Calculated properties

PBE run on wolframite-type NiWO₄, +2.4% uniaxial deformation along [100] finished: magnetic moment = 0.33 μB per atom
LDA run on orthorhombic MnFePtNi (No. 47), +2.4% uniaxial deformation along [100] finished: magnetic moment = 1.58 μB per atom
PBE run on rhombohedral MnZrO₃ (No. 148), +1.6% strain along the [11̄00] axis, no transverse cell relaxation finished: magnetic moment = 0.00 μB per atom
PBEsol run on orthorhombic MnFe₂Pd₄Co₅ (No. 25) finished: magnetic moment = 1.57 μB per atom
PBE run on tetragonal CoCuAl₂ (No. 123), P = 5 GPa finished: magnetic moment = 0.11 μB per atom
PBE run on L12 Fe₃Pd (No. 221), P = 3 GPa finished: magnetic moment = 2.11 μB per atom
r²SCAN run on triclinic Li₅V₆O₁₂ (No. 2) finished: magnetic moment = 0.48 μB per atom
PBEsol run on hexagonal BaMnO₃ (No. 186) (remark: not the ground state) finished: magnetic moment = 0.60 μB per atom
LDA run on orthorhombic FeNiB₂ (No. 38) finished: magnetic moment = 0.17 μB per atom
LDA run on hexagonal AsVSe₄ (No. 187) finished: magnetic moment = 0.14 μB per atom
r²SCAN run on Co2PtNi (Cmmm) finished: magnetic moment = 1.25 μB per atom
PBEsol run on orthorhombic HfCoNiSi₂ (No. 22), I4̄m2-ordered finished: magnetic moment = 0.03 μB per atom
rSCAN run on cobalt blue (CoAl₂O₄) finished: magnetic moment = 0.00 μB per atom
PBEsol run on rhombohedral CoPd (No. 166), +2.25% strain along the [0001] axis, no transverse cell relaxation finished: magnetic moment = 1.09 μB per atom [measured: unstrained CoPd (phase not stated): saturation moment per atom = 1.16 μB]
r²SCAN run on tetragonal Eu₂STe (No. 123) finished: magnetic moment = 3.50 μB per atom
rev-vdW-DF2 run on hexagonal WCrTe₄ (No. 187), biaxially strained by +1.2% in the (0001) plane finished: magnetic moment = 0.34 μB per atom